Simulation summary

| Crystal | Symmetry | Method | Remark | Result |
|---|---|---|---|---|
| Cs₂RbYH₆ | Fm-3m, #225 | an estimate of Ce³⁺'s light (r2SCAN+U ΔSCF and a learned potential's force constants, scaled to measurement) | - | estimated Eem (Ce³⁺, 5d→4f) 1.86 eV |
| fcc Ac | - | r²SCAN | - | computed bandgap energy 0.0 eV |
| Li11Nb4O16 | Cm | r²SCAN | the magnetic order is undecided | magnetization M 0.0 μB per atom |
| Sc₂TeSe₂ | Immm, #71 | HSE | - | computed bandgap energy 1.3 eV |